DFT results

r²SCAN predicts that PoSe3 (Im-3m) has a D$_{calc}$ of 7.125 g/cc, an average nearest-neighbor distance of 2.962 angstrom, an a of 5.924 angstrom, a mean bond length at the Po site for 6-fold coordination of 2.962 angstrom and a mean bond length at the Se site for 6-fold coordination of 2.962 angstrom.

PBE0 gives the C$_{O}$ defect (6-fold site) in trigonal Ba$_{3}$SrNb$_{2}$O$_{9}$ (P$\bar{3}$m1, #164) (1 in 18) a calculated largest E$_{g}$ near the Fermi energy of 2.203 eV, a calculated energy gap between occupied and unoccupied states of 2.203 eV, a net spin magnetic moment per cell of 2 μB and a maximum atom-resolved spin moment of 0.752 μB.

HSE06 predicts that the Al$_{Co}$ defect in hexagonal WCo (P6$_{3}$/mmc, #194) (1 in 18) has a substitution energy E$_{sub}$ of -1.15 eV.

HSE06 gives a (110) film of SrCaSn (about 11 Å thick) a valence band maximum below the vacuum level of 3.45 eV.

PBEsol predicts that rhombohedral ZnAlAsS (R3m, #160) has an average electron effective mass of 0.16 mₑ.

HSE06+D3(BJ) predicts that Si substituting for In (site 3 of 3) in In3GaSe4 (P-1) (1 in 12) (remark: doubtful: it includes the strain energy of another functional's geometry) has a substitution energy E$_{sub}$ of 1.95 eV.

PBEsol predicts that MgCdS2 (P-4m2) has a Debye characteristic temperature from elastic data of 262.5 K.

r2SCAN+D3(BJ)-ATM predicts that cubic VMo (Fd$\bar{3}$m, #227) has a mean atomic volume of 14.3 Å³ per atom.

PBEsol gives the Y$_{K}$ defect in tetragonal KCu$_{4}$S$_{3}$ (P4/mmm, #123) (1 in 4) a near-Fermi-level density of states (DOS, window half-width ≈ 0.4 eV) of 0.321 states/eV per atom.

PET-OMat-S+D3(BJ) (machine-learned potential) gives rhombohedral BiScTe$_{3}$ (R3m, #160) a mean atomic volume of 30.0 Å³ per atom.

HSE06 predicts that the Pt$_{Co}$ defect in cubic TiCoNiZn (F$\bar{4}$3m, #216) (1 in 8) has a near-Fermi-level density of states (DOS, window half-width ≈ 0.4 eV) of 0.576 states/eV per atom.

r²SCAN gives the (001) facet of orthorhombic Hf$_{2}$TaGe$_{6}$ (C222, #21) (6.9 Å film) an average nearest-neighbor distance of 2.722 angstrom, a slab thickness d between the centres of the outermost atoms of 4.693 angstrom and a closest atom–atom distance of 2.701 angstrom.

SevenNet-l3i5 (machine-learned potential) predicts that orthorhombic Ni$_{7}$PtCu (Fmm2, #42) has a mean atomic volume of 11.5 Å³ per atom.

HSE06 predicts that a slab cut parallel to the (100) plane of HfZrSn$_{2}$S$_{8}$ (about 12 Å thick) has a valence band maximum below the vacuum level of 6.56 eV.

r²SCAN gives the (110) facet of monoclinic La$_{3}$NOS$_{2}$ (C2/m, #12) (7.8 Å film) a surface energy of 1.09 J/m².

HSE06 predicts that a slab cut parallel to the (100) plane of K$_{2}$NaScF$_{6}$ (about 12 Å thick, with Br for the outermost F) has a calculated minimum vertical band gap of 5.202 eV.

HSE12s predicts that a 2D sheet of tetragonal Ca$_{3}$Cu$_{2}$O$_{4}$Br$_{2}$ (I4/mmm, #139) (2 layers) has a calculated energy gap of 0.00 eV.

PET-MAD-S 1.6 (machine-learned potential) predicts that monoclinic La$_{4}$Pd$_{4}$Zn$_{3}$Sn (Pm, #6) has a ΔH$_{f}$ of -0.78 eV/atom.

HISS predicts that the (110) facet of cubic HfNbMn$_{2}$ (Fm$\bar{3}$m, #225) (6.5 Å film) has a near-Fermi-level density of states (DOS, window half-width ≈ 0.2 eV) of 0.551 states/eV per atom, a degree of spin polarisation around E$_{F}$ of -32.56 % and a maximum atom-resolved spin moment of 3.741 μB.

SOGGA gives the Ta$_{Nb}$ defect in hexagonal Nb$_{2}$Mn$_{3}$Ge (P6$_{3}$/mmc, #194) (1 in 12) a near-Fermi-level density of states (DOS, window half-width ≈ 0.4 eV) of 1.065 states/eV per atom, a degree of spin polarisation around E$_{F}$ of 45.85 %, a net spin magnetic moment per cell of 18.19 μB and a maximum atom-resolved spin moment of 1.277 μB.

MACE-MPA-0+D3(BJ) (machine-learned potential) predicts that the V$_{O}$ (q = 0) defect (next to 2 Ca, 2 Mg and 2 Zn) in tetragonal CaMg$_{6}$ZnO$_{8}$ (P4/mmm, #123) (32-atom cell, from the pure elements) has a formation energy of 5.90 eV.

PET-MAD-S 1.6 (machine-learned potential) predicts that the In$_{Hg}$ defect (next to 1 S and 3 Se) in monoclinic Hg$_{3}$SSe$_{2}$ (Cm, #8) (1 in 18) has a substitution energy E$_{sub}$ of -1.29 eV.

PBEsol predicts that tetragonal Mg$_{2}$BeS$_{2}$Se (I4mm, #107) (remark: doubtful) has a m$_{h}$* (harmonic average over directions) of 0.422 mₑ.

PBEsol predicts that the (100) surface of Na3GaI4 (I4/mmm) (9.6 Å film) has a conduction band minimum below the vacuum level of 2.48 eV.

r²SCAN predicts that the (001) facet of orthorhombic TiGe (Cmcm, #63) (9.2 Å film) has an average nearest-neighbor distance of 2.553 angstrom, a slab thickness d between the centres of the outermost atoms of 7.728 angstrom and a closest atom–atom distance of 2.524 angstrom.

PBEsol predicts that As substituting for N (site 8 of 8) in InGaN2 (Cm) (1 in 16) has a substitution energy E$_{sub}$ of 1.88 eV.

r²SCAN gives tetragonal Cs$_{2}$InCrI$_{5}$Cl (I4mm, #107) (remark: not the ground state; doubtful: the cell and its end members may not have kept one structure) a ΔH$_{mix}$ relative to Cs$_{2}$InCrCl$_{6}$ (Fm$\bar{3}$m) and Cs$_{2}$InCrI$_{6}$ (Fm$\bar{3}$m) of 8.740 meV atom⁻¹.

PBEsol predicts that orthorhombic Mg$_{2}$SnSiN$_{4}$ (P222$_{1}$, #17) has a Voigt–Reuss–Hill shear modulus of 73.98 GPa, an E$_{VRH}$ of 190.8 GPa and a Poisson's ratio (Voigt–Reuss–Hill average) of 0.289.

r²SCAN gives the V$_{Si}$ (q = 0) defect in trigonal SnGe$_{10}$Si (P3m1, #156) (48-atom cell) a calculated energy gap between occupied and unoccupied states of 0.000 eV.

rev-vdW-DF2 predicts that the Se$_{S}$ defect in rhombohedral La$_{2}$BiS (R$\bar{3}$m, #166) (14.3% Se) has a near-Fermi-level density of states (DOS, window half-width ≈ 0.4 eV) of 0.424 states/eV per atom.

r²SCAN predicts that Ti2Pd2GaBi (I-42d) has an a of 6.145 angstrom, a length of lattice vector c of 12.20 angstrom, a D$_{calc}$ of 8.464 g/cc, an average nearest-neighbor distance of 2.578 angstrom and a closest atom–atom distance of 2.539 angstrom.

PBEsol predicts that the N$_{O}$ defect in tetragonal AgZn$_{2}$AlO$_{4}$ (I$\bar{4}$2m, #121) (1 in 20) has a net spin magnetic moment per cell of 1 μB and a maximum atom-resolved spin moment of 0.278 μB.